Crystal  Symmetry  Functional  Result
C₁₇H₁₁Cl₂N₃Zn  #2  r2SCAN+rVV10  1s-projected electron count per H site in the occupied bands 0.7; barycentre of the filled part of the H 1s band referenced to the valence band edge E_v -5.99 eV; 3p-projected electron count per Cl site in the occupied bands 5.7; barycentre of the filled part of the Cl 3p band referenced to the valence band edge E_v -1.59 eV
Ti₆CuZn₅  #65  DFT-r2SCAN  log-log slope of magnetic moment versus volume 2.00; incompressibility K 119 GPa